Computed values

| Formula | Case | Theory | Remark | Result |
|---|---|---|---|---|
| amorphous MoO3 with 4.1 OH per nm² (a model of molybdenum's native oxide) | reaction Ru(EtCp)2 → C14H17Ru* + H* (by C-H scission; Ru(EtCp)2 = bis(ethylcyclopentadienyl)ruthenium) at a full inhibitor layer of aniline (bound by aniline + OH* → C6H6N* + H2O; 2.7 per nm²), less one molecule per cell,, 1.46 nm² cell | optB88-vdW//r2SCAN+rVV10 | not checked against measurements; from a constrained structure, not a true saddle; its electronic state is in doubt; one patch of a glass that a learned potential made | transition-state energy (relative to the separated reactants) 0.06 eV; activation barrier (from the adsorbed state) 1.31 eV; shift of the transition-state energy by the inhibitor (inhibited less uninhibited surface, each at its best site) 0.18 eV |
| wz-CoO(0001) (5.7 μ2-OH per nm², standing in for Co's native oxide) compared with amorphous SiO$_{2}$ (4.1 OH per nm²) | initial uptake of bis(ethylbenzene)molybdenum with no inhibitor, at 10 Pa precursor | transition-state theory on rev-vdW-DF2//r2SCAN+rVV10 (no better than guessing on published processes) | this method missed its lab check on sticking probabilities; first steps on ideal surfaces, not a film's selectivity; one patch of a glass that a learned potential made; the limits are for a further step that takes 1 s or no time; the slab has a lower form; this approach missed its lab check on selectivity; this method nearly closes the oxide's gap; uptake on SiO2 is rough; uptake on oxidised Co may be too low | lower limit of log10 of the uptake rate on oxidised Co over that on SiO2 (150 °C) 1.5; lower limit of log10 of the uptake rate on oxidised Co over that on SiO2 (250 °C) 1.3; lower limit of log10 of the uptake rate on oxidised Co over that on SiO2 (350 °C) 1.2; upper limit of log10 of the uptake rate on oxidised Co over that on SiO2 (150 °C) 3.8; upper limit of log10 of the uptake rate on oxidised Co over that on SiO2 (250 °C) 5.8; upper limit of log10 of the uptake rate on oxidised Co over that on SiO2 (350 °C) 7.2 |